Simulation summary

Formula & Symmetry & System & Theory & Nearest-neighbor As-P distance (charge state -1) [Å] & off-center displacement of As (charge state -1) [Å] \\
\hline
ordered In$_{0.5}$Al$_{0.5}$P & P$\bar{4}$m2, tetragonal & As$_{\mathrm{Al}}$ center & r²SCAN & 2.52 & 0.01 \\